Q: What does HSE give for K2SnTe3 (Cmce, orthorhombic)?
A: The calculated band gap is 1.6 eV.

Q: What does DD-r²SCANH with spin-orbit coupling give for Ga2Se5 (C2/m, monoclinic)?
A: The calculated band gap is 1.8 eV.

Q: What does HSE give for Ba2PrSbO6 (R-3) (remark: 4f levels left out)?
A: The calculated band gap is 5.7 eV.

Task: estimate the r²SCAN+rVV10 result for Ac3Bi2Te (Immm).
Answer: calculated band gap 0.0 eV

Task: estimate the r²SCAN+rVV10 result for Au3InBi2 (Cmcm, orthorhombic).
Answer: calculated band gap 0.0 eV

Q: What does HSE give for LiTbSe2 (R-3m, rhombohedral) (remark: 4f levels left out)?
A: The calculated band gap is 2.3 eV.

Task: estimate the r²SCAN+U result for La2Ni2O5 (C2/c, monoclinic).
Answer: calculated band gap 2.3 eV

Task: estimate the HSE result for AgCuZnGeTe4 (I-4).
Answer: calculated band gap 0.4 eV